Calculated properties

AuNi3 (space group Imm2) / EAM (force field) / lowest optical phonon frequency at Γ (imaginary shown as negative): 80.70 1/cm
cubic barium titanate (space group Pm-3m), -2.4% strain applied along the [110] axis / HSE03 / calculated E_gap: 2.89 eV; vs measured: unstrained BaTiO3 (Pm-3m): band gap 3.41 eV (thermal gap from high-temperature equilibrium conductivity (above 600 C), conductivity minimum vs PO2)
AlGa3P4 (space group P-43m), (001) biaxial strain, ε = +2.4% / DFT-PBE / calculated E_gap: 1.34 eV
C6MoNbRu4 (space group P-6m2), +1.5% strain applied along the [0001] axis / DFT-PBE / calculated E_gap: 0.00 eV